First-principles data

When the (10-11) surface of La6Al7 [R-3m] (14.9 Å film) is calculated with BLYP, the density of states within about 0.2 eV of the Fermi energy is 0.891 states/eV per atom.

When a (010) slab of orthorhombic Ti$_{5}$Sb [Cmmm, no. 65] (t$_{film}$ = 6.5 Å) is calculated with SCAN+rVV10, the density of states within about 0.2 eV of the Fermi energy is 2.150 states/eV per atom.

We ran BEEF-vdW on a (110) slab of tetragonal CaMgLa$_{2}$ [P4mm, no. 99] (t$_{film}$ = 13.0 Å) and found that its density of states within about 0.2 eV of the Fermi energy is 1.385 states/eV per atom.

When a (11$\bar{2}$0) slab of hexagonal CaScB$_{4}$ [P6/mmm, no. 191] (t$_{film}$ = 6.3 Å) is calculated with r2SCAN meta-GGA, the density of states within about 0.2 eV of the Fermi energy is 0.243 states/eV per atom.

When a (001) slab of orthorhombic SrIrIn$_{2}$ [Cmcm, no. 63] (t$_{film}$ = 4.0 Å) is calculated with DFT-LDA, the density of states within about 0.2 eV of the Fermi energy is 0.768 states/eV per atom.

When rhombohedral IrRh$_{2}$Pt [R$\bar{3}$m, no. 166] is calculated with HSE06 hybrid DFT, the density of states within about 0.2 eV of the Fermi energy is 0.815 states/eV per atom and the mean Fermi velocity ⟨v$_{F}$⟩ is 6.419 10⁵ m/s.

We ran r2SCAN meta-GGA on monoclinic CoCu$_{2}$ [P2/m, no. 10] and found that its density of states within about 0.2 eV of the Fermi energy is 0.558 states/eV per atom, its spin polarization around the Fermi energy is -49.37 % and its maximum spin magnetic moment on a single atom is 1.928 μB.

We ran r2SCAN meta-GGA on tetragonal Hf$_{2}$TiGa$_{2}$ [P4/mbm, no. 127] and found that its density of states within about 0.2 eV of the Fermi energy is 0.464 states/eV per atom, its spin polarization around the Fermi energy is 12.78 % and its maximum spin magnetic moment on a single atom is 1.189 μB.

When a (100) slab of tetragonal RuCo$_{2}$Cu [I$\bar{4}$m2, no. 119] (t$_{film}$ = 3.5 Å) is calculated with rMS-RPBEl, the density of states within about 0.2 eV of the Fermi energy is 0.846 states/eV per atom, the spin polarization around the Fermi energy is -33.85 % and the maximum spin magnetic moment on a single atom is 2.055 μB.

We ran r2SCAN meta-GGA on tetragonal V$_{3}$W$_{2}$Al [P4/mmm, no. 123] and found that its density of states within about 0.2 eV of the Fermi energy is 0.713 states/eV per atom.

When a (110) slab of orthorhombic Sc$_{3}$CP [Cmcm, no. 63] (t$_{film}$ = 6.6 Å) is calculated with r²SCAN+D3(BJ), the density of states within about 0.2 eV of the Fermi energy is 0.849 states/eV per atom.

We ran HSE06 hybrid DFT on a (001) slab of tetragonal Pt$_{8}$Ni [I4/mmm, no. 139] (t$_{film}$ = 7.7 Å) and found that its density of states within about 0.2 eV of the Fermi energy is 0.521 states/eV per atom, its spin polarization around the Fermi energy is -7.34 % and its maximum spin magnetic moment on a single atom is 1.562 μB.

We ran DFT-LDA on a (100) slab of tetragonal vanadium dioxide [I4/m, no. 87] (t$_{film}$ = 15.0 Å) and found that its density of states within about 0.2 eV of the Fermi energy is 0.457 states/eV per atom, its spin polarization around the Fermi energy is 94.21 % and its maximum spin magnetic moment on a single atom is 1.170 μB.

When a (110) slab of tetragonal MoNi$_{2}$Al [P4/mmm, no. 123] (t$_{film}$ = 5.7 Å) is calculated with r2SCAN meta-GGA, the density of states within about 0.2 eV of the Fermi energy is 0.764 states/eV per atom.

When the (10-11) surface of UHg2 [P6/mmm] (9.8 Å film) is calculated with r2SCAN meta-GGA, the density of states within about 0.2 eV of the Fermi energy is 0.923 states/eV per atom, the spin polarization around the Fermi energy is 19.33 % and the maximum spin magnetic moment on a single atom is 2.371 μB.

We ran r2SCAN meta-GGA on the (110) surface of TiTaNb2N4 [P4mm] (4.3 Å film) and found that its density of states within about 0.2 eV of the Fermi energy is 0.596 states/eV per atom.